DFT results

Calculations on Mg2 Mn1 Zr2 [I4/mmm] with PBEsol+DMFT yield a computed electronic band gap of 0.00 eV.